Task: estimate the PBEsol at r2SCAN's lattice result for an aluminum self-interstitial (Al_i) in AlN (Cs geometry, charge q = 0).
Answer: minimum Al-N bond distance at the defect in the 72-site cell with one k-point 1.854 Å